{"formula": "BaAg2Si2", "sg": "I4/mmm", "case": "ε_biax = +2% in the (110) plane, all other strains zero", "xc": "LDA (VWN)", "calculated energy gap [eV]": 0.0}
{"formula": "Ti3Ni3InGa2", "sg": "Amm2", "xc": "LDA", "remark": "doubtful: it includes the strain energy of another functional's geometry", "energy relative to the composition-weighted average of TiNiGa and TiNiIn in their P-62m forms [meV/atom]": 3.493}